DFT results

We ran HSE06 on B8 Cr1 Nb1 (space group C2/m) and found that its average volume per atom is 8.2 A^3/atom.